Calculated properties

monoclinic HfO2 [P21/c], S on O's site next to W on Hf's site / hybrid DFT (HSE06) (remark: some electrons of S_O–W_Hf(-4) may be the host's own; some electrons of W_Hf(-3) may be the host's own; a level of S_O–W_Hf may be missing) / binding energy of the complex (Fermi level at the conduction band minimum, positive = bound) 1.47 eV